Relaxed structures from a DFT study of the reaction SiH4* → SiH3* + H* on Mo(110) precovered with 1.7 acac per nm²

They can include metastable forms and reference structures, such as a clean host or a free molecule. Learned potentials proposed many of the starting structures, and made any amorphous part.

A slab (C15H21Mo100O6), relaxed in rev-vdW-DF2 with the first 50 atoms held:
142
Lattice="13.6343 0 0 -4.5448 12.8545 0 0 0 25" pbc="T T F"
Mo 0 0 6
Mo 2.727 0 6
Mo 5.454 0 6
Mo 8.181 0 6
Mo 10.907 0 6
Mo -0.909 2.571 6
Mo 1.818 2.571 6
Mo 4.545 2.571 6
Mo 7.272 2.571 6
Mo 9.998 2.571 6
Mo -1.818 5.142 6
Mo 0.909 5.142 6
Mo 3.636 5.142 6
Mo 6.363 5.142 6
Mo 9.089 5.142 6
Mo -2.727 7.713 6
Mo 0 7.713 6
Mo 2.727 7.713 6
Mo 5.454 7.713 6
Mo 8.181 7.713 6
Mo -3.636 10.284 6
Mo -0.909 10.284 6
Mo 1.818 10.284 6
Mo 4.545 10.284 6
Mo 7.272 10.284 6
Mo 0.909 1.286 8.226
Mo 3.636 1.286 8.226
Mo 6.363 1.286 8.226
Mo 9.089 1.286 8.226
Mo 11.816 1.286 8.226
Mo 0 3.856 8.226
Mo 2.727 3.856 8.226
Mo 5.454 3.856 8.226
Mo 8.181 3.856 8.226
Mo 10.907 3.856 8.226
Mo -0.909 6.427 8.226
Mo 1.818 6.427 8.226
Mo 4.545 6.427 8.226
Mo 7.272 6.427 8.226
Mo 9.999 6.427 8.226
Mo -1.818 8.998 8.226
Mo 0.909 8.998 8.226
Mo 3.636 8.998 8.226
Mo 6.363 8.998 8.226
Mo 9.089 8.998 8.226
Mo -2.727 11.569 8.226
Mo 0 11.569 8.226
Mo 2.727 11.569 8.226
Mo 5.454 11.569 8.226
Mo 8.181 11.569 8.226
Mo -0.897 2.6 10.413
Mo 1.831 2.565 10.427
Mo 4.563 2.596 10.408
Mo 7.286 2.583 10.443
Mo 3.641 5.15 10.422
Mo 11.802 5.137 10.424
Mo 6.373 5.157 10.44
Mo 5.455 7.714 10.448
Mo -0.912 10.29 10.419
Mo 4.546 10.275 10.437
Mo 9.983 10.278 10.436
Mo 9.089 12.85 10.446
Mo 5.441 0 10.501
Mo 10.88 0.002 10.5
Mo 9.991 2.551 10.504
Mo 9.094 5.124 10.474
Mo 0.905 5.164 10.456
Mo -0.02 7.703 10.466
Mo 2.713 7.721 10.47
Mo 8.185 7.708 10.467
Mo 10.902 7.684 10.485
Mo 1.813 10.293 10.453
Mo 7.261 10.29 10.46
Mo -1.806 12.84 10.483
Mo 3.617 12.838 10.474
Mo 0.002 3.86 12.546
Mo 5.455 3.888 12.549
Mo 0.877 1.315 12.583
Mo 2.721 3.883 12.574
Mo 8.105 3.866 12.619
Mo 1.904 6.382 12.612
Mo 4.552 6.436 12.584
Mo 7.299 6.44 12.601
Mo 3.66 9.015 12.579
Mo 6.352 9.021 12.591
Mo 9.043 9.047 12.617
Mo -1.891 9.086 12.582
Mo 2.726 11.468 12.611
Mo 8.249 11.546 12.598
Mo 6.303 1.293 12.665
Mo 8.985 1.255 12.707
Mo 11.947 1.297 12.666
Mo 3.602 1.419 12.66
Mo 10.936 3.811 12.676
Mo -0.938 6.329 12.713
Mo 9.994 6.475 12.659
Mo 0.828 8.951 12.68
Mo 0.012 11.468 12.68
Mo -2.717 11.637 12.68
Mo 5.484 11.603 12.675
O 0.53 7.052 14.082
O 8.904 2.78 14.226
O 1.457 11.837 14.245
O 9.934 0.212 14.285
O -2.247 6.88 14.305
O -1.29 12.024 14.275
C 6.076 0.326 14.688
C 3.435 0.518 14.668
C 11.147 0.818 14.687
C 10.148 3.273 14.696
C -2.16 8.236 14.675
C 0.471 8.304 14.748
C 4.799 1.026 14.762
C 11.197 2.267 14.8
C -0.87 8.845 14.845
H 9.357 8.453 15.142
H 4.855 1.958 15.332
H 7.513 11.817 15.345
H 1.407 0.748 15.361
H 12.069 2.612 15.364
H -0.908 9.814 15.352
H 9.269 5.044 15.549
H 8 0.036 15.628
H 2.455 8.134 15.557
C 10.35 8.675 15.584
C 2.434 0.959 15.708
C 7.342 12.846 15.712
C 7.033 0.511 15.841
C 9.999 4.266 15.822
H -3.228 9.752 15.79
H 2.515 2.037 15.903
C 1.459 8.486 15.865
H 12.86 0.438 15.954
H 7.216 1.581 16.019
H 10.959 4.761 16.028
H 1.534 9.554 16.118
H 10.401 8.119 16.54
H 6.744 12.776 16.641
H 2.596 0.409 16.655
H 9.651 3.762 16.742
H 6.609 0.068 16.761
H 1.147 7.928 16.767
